Simulation summary

Crystal	Symmetry	Case	Theory	Remark	Substitution energy [eV]
BaMgBiF	P4/nmm	Cl substituting for F, substitution level 1/8	PBEsol+D3(BJ)	doubtful: it includes the strain energy of another functional's geometry	2.4
In3Ga3As2Sb4	Pmm2	Ge substituting for Ga (site 1 of 3), substitution level 1/6	DFT (r2SCAN)	doubtful	1.1
LaInOSe2	Aem2	Y substituting for La, substitution level 1/8	PET-OMat-S+D3(BJ) (machine-learned potential)	-	0.3
Ti2WMoC3	P1	Hf substituting for Ti (site 2 of 2), substitution level 1/8	hybrid DFT (HSE06)	doubtful: it includes the strain energy of another functional's geometry	0.4